{"compound": "SnNi3", "space_group": "P6_3/mmc", "system": "uniaxially strained by +2% along [11-20]", "method": "PBEsol", "electronic DOS in a window of about ±0.2 eV centered on the Fermi energy [states/eV per atom]": 0.609, "ΔE vs. the undeformed cell [meV per atom]": 3.085, "uniaxial stress (+ tensile, − compressive) [GPa]": 3.912}
{"compound": "Sb2Ga2Se3Te3", "space_group": "P2/m", "method": "optB88-vdW", "electronic DOS in a window of about ±0.2 eV centered on the Fermi energy [states/eV per atom]": 0.352}
{"compound": "Ru2ScBP", "space_group": "Cmcm", "method": "PBEsol", "electronic DOS in a window of about ±0.2 eV centered on the Fermi energy [states/eV per atom]": 0.469, "GH [GPa]": 64.28, "modulus of elasticity (Hill average) [GPa]": 174.6, "Hill-averaged Poisson ratio": 0.358, "longitudinal acoustic velocity (polycrystalline average) [km s⁻¹]": 6.509, "isotropic aggregate VS [km s⁻¹]": 3.057}
{"compound": "Al2CuIr", "space_group": "Cmme", "system": "under 1.5 GPa pressure", "method": "optB88-vdW", "electronic DOS in a window of about ±0.2 eV centered on the Fermi energy [states/eV per atom]": 0.084}
{"compound": "ordered Sn0.5Ge2.5Pb", "space_group": "Pmm2", "method": "rSCAN", "electronic DOS in a window of about ±0.2 eV centered on the Fermi energy [states/eV per atom]": 0.121}
{"compound": "AlCo2AgTe4", "space_group": "I-42m", "method": "PBEsol", "remark": "not the ground state; doubtful", "electronic DOS in a window of about ±0.2 eV centered on the Fermi energy [states/eV per atom]": 0.871}
{"compound": "PdBaSb2", "space_group": "Cmcm", "method": "TM", "remark": "doubtful", "electronic DOS in a window of about ±0.2 eV centered on the Fermi energy [states/eV per atom]": 0.319}
{"compound": "Ag7Ir", "space_group": "Fm-3m", "system": "under 9 GPa pressure", "method": "PBEsol", "electronic DOS in a window of about ±0.2 eV centered on the Fermi energy [states/eV per atom]": 0.412}
{"compound": "Sn4Ir3", "space_group": "C2/m", "system": "uniaxially strained by -1.2% along [100]", "method": "LDA", "electronic DOS in a window of about ±0.2 eV centered on the Fermi energy [states/eV per atom]": 0.553}
{"compound": "In3AuCo2Ni4", "space_group": "Pm", "method": "r²SCAN", "electronic DOS in a window of about ±0.2 eV centered on the Fermi energy [states/eV per atom]": 0.597, "spin polarization near the Fermi level [%]": -27.97, "largest single-site spin moment (m_max) [Bohr magnetons]": 2.074}
{"compound": "Nb5RuGe2", "space_group": "P-4m2", "method": "HSE06", "electronic DOS in a window of about ±0.2 eV centered on the Fermi energy [states/eV per atom]": 0.318}
{"compound": "La4PTe3", "space_group": "I4/mmm", "method": "HSE12s", "electronic DOS in a window of about ±0.2 eV centered on the Fermi energy [states/eV per atom]": 0.410}